r²SCAN+rVV10 gives the reaction O-SbCl2* + Te(SiMe3)2 → O-SbCl(Te(SiMe3))* + SiMe3Cl (ligand swap with a co-reactant; following O-H* + SbCl3 → O-SbCl2* + HCl; the grafted Sb is bonded to one O of the surface) on α-cristobalite SiO2(101) with 4.9 single Si-OH groups per nm² (1.63 nm² cell) (remark: not checked against measurements) an adsorption energy before reaction (negative if bound) of -1.01 eV, a reaction energy from separated reactants to separated products of -0.44 eV, an overall reaction energy at the best site found, separated reactants to separated products of -0.79 eV, a reaction energy excluding product desorption (separated reactants to adsorbed products) of -1.17 eV and a product desorption energy of 0.74 eV.

rev-vdW-DF2//r²SCAN+rVV10 predicts that the etch step (*Si)2SiBr2 + Br2(g) → (*Si)SiBr3 + *SiBr (Br2 breaking the Si-Si back bond; once the site has reacted with 1 HBr) on (100) silicon with a 2×1 dimer reconstruction and every dimer atom singly H-terminated (1.18 nm² cell) (remark: not checked against measurements) has a reactant adsorption energy (negative if bound) of -0.45 eV, a product energy minus the sum of the isolated reactant energies of -1.08 eV and an E(product) − E(separated reactants) at the best site found of -1.32 eV.